{"formula": "substrate-free HfO2 film with a thickness of 5 cation layers, cut parallel to the (111) plane of the polar Pca21 crystal", "case": "polar axis c, with 1 × (NH2⁻ added on the positive face and H⁺ added on the negative face) per 45 Å² cell", "xc": "r2SCAN on r2SCAN+rVV10 geometries", "remark": "not checked against measurements; sensitive to the arrangement of H", "vacuum level at the polarization's positive face minus that at its negative face [eV]": 0.15}
{"formula": "a free-standing (101) film of 8 cation layers cut from polar orthorhombic (Pca21) Hf0.5Zr0.5O2", "case": "polar axis c, Hf and Zr in alternate planes, at +3% biaxial strain, bare", "xc": "LDA on r2SCAN+rVV10 geometries", "remark": "not checked against measurements; it may have no barrier to the lower form; only metastable", "vacuum level at the polarization's positive face minus that at its negative face [eV]": -0.97}
{"formula": "substrate-free ZrO2 film with a thickness of 4 cation layers, cut parallel to the (101) plane of the polar Pca21 crystal", "case": "polar axis c, with 1 × (OH⁻ added on the positive face and H⁺ added on the negative face) per 37 Å² cell", "xc": "r2SCAN+rVV10", "remark": "not checked against measurements; sensitive to the arrangement of H", "vacuum level at the polarization's positive face minus that at its negative face [eV]": -0.20, "change in ionisation energy from the bare film (from the bulk band edge, mean of both faces) [eV]": 0.12}